Simulation summary

[r2SCAN] cesium yttrium magnesium selenide (CsYMgSe3) (Cmcm, orthorhombic): volume = 32 Å³/atom
[PBE] TiC/AlN (14 ML)/GaN at −2% strain with In in channel layer 2 (remark: planes in order from the GaN): carrier density per unit area = 18.3 10¹²/cm², ⟨ΦB⟩ = 2.37 eV, smallest out-of-plane buckling of a nitride atomic layer = 0.61 angstrom, 2DEG depth z_2DEG = 3.80 angstrom, intersubband spacing = 1.00 eV
[r2SCAN+rVV10] orthorhombic Ca2Si (001) surface: ionization potential (IP) = 2.7 eV
[PBEsol] Al2O3: α-Al2O3 with 1 C, 1 Mg and 2 H added, and 2 Al removed, in charge state +2, structure 9a78b4: total energy change from the initial state = -0.10 eV
[r2SCAN with independent particles and G0W0's gap, where absorption reaches 1 per μm] GaAlSiO5 (P-1, triclinic), gap: G0W0, wavelength: 589, thickness: 500 (remark: by direct transitions alone, 0.45 eV above the indirect gap): photon energy at α = 1 × 10⁴ cm⁻¹ = 8.22 eV
[r2SCAN+rVV10] Hg3SiO5 (100) surface (P21/m, monoclinic): ionization energy (IE) calculated with a semilocal XC functional = 6.27 eV, semi-local DFT electron affinity (EA) = 5.33 eV
[PBEsol] In2O3: In2O3 with 1 Ga, 1 Sn and 1 H added, and 2 In and 1 O removed, in charge state +2, structure 42f757: total energy change from the initial state = -0.30 eV
[r2SCAN] AcRu2B2 (I4/mmm): magnetic moment = 0.0 μB/atom